Computed values

ωB97M-V//ωB97X-D3(BJ) run on reactant complex of the gas-phase oxidative addition Rh(acac)(CO) + N2H4 → Rh(acac)(NH2)2(CO), singlet; acac: acetylacetonate (remark: not checked against measurements) finished: H − H(separated reactants) at 298 K = -163.7 kJ/mol
scalar-relativistic r2SCAN run on H + Ga system (two neutral atoms in free space), lowest-energy spin-unrestricted solution found finished: twice the total spin projection (2S_z) at 0.6 Å = 2, twice the total spin projection (2S_z) at 0.7 Å = 0.00, twice the total spin projection (2S_z) at 0.8 Å = 0.00, twice the total spin projection (2S_z) at 0.9 Å = 0.00, twice the total spin projection (2S_z) at 1 Å = 0.00, twice the total spin projection (2S_z) at 1.1 Å = 0.00
scalar-relativistic r2SCAN run on F + Tc system (two neutral atoms in free space), lowest-energy spin-unrestricted solution found finished: twice the total spin projection (2S_z) at 0.2 Å = 2, twice the total spin projection (2S_z) at 0.25 Å = 2, twice the total spin projection (2S_z) at 0.3 Å = 2, twice the total spin projection (2S_z) at 0.35 Å = 2, twice the total spin projection (2S_z) at 0.4 Å = 2, twice the total spin projection (2S_z) at 0.45 Å = 2
rev-vdW-DF2 on r2SCAN+rVV10 geometries run on silicon oxycarbide (amorphous, 9 at% C, 0 at% H, model formula Si42C10O64), one H2O molecule, lowest-energy interstitial site of one cell, centre 2.61 Å from the nearest pristine host atom, shortest contact with the host H···O 2.09 Å (remark: not checked against measurements; the glass is a bond-switching model; for the intact gas, which may also react with the glass) finished: solution energy E_sol (gas-phase reference, negative = bound) = -0.51 eV
r2SCAN-D4//ωB97X-D3(BJ) run on fragmentation of a free CaH molecule into Ca⁺ + H⁻ by inelastic electron scattering (remark: not checked against measurements) finished: thermochemical onset at 0 K = 7.20 eV
optB88-vdW on rev-vdW-DF2 geometries run on clean copper (111) surface, ordered monolayer of the sulfonic acid C10H5F17O3S (R-SO3H → RSO3* + ½ H2, R = 1H,1H,2H,2H-perfluorodecyl), grafting density 2.6 molecules/nm², 1 per simulation cell (remark: not checked against measurements; noisy by about 0.05 eV) finished: WF of the uncoated surface = 5.09 eV
CCSD(T)//ωB97X-D3(BJ) run on abstraction reaction ZrF4 + H → ZrF3 + HF in the gas phase (remark: the same calculation in ωB97M-V missed its lab check on transition metals' reaction enthalpies) finished: enthalpy of reaction at 298 K = 86.9 kJ/mol
r2SCAN run on Mo3Al in Pm-3n, interstitial C atom (C_i) finished: Ω_rel (supercell size: 216 sites) = 9.9 Å^3, separation between the defect atom and its nearest Mo neighbour = 1.89 angstrom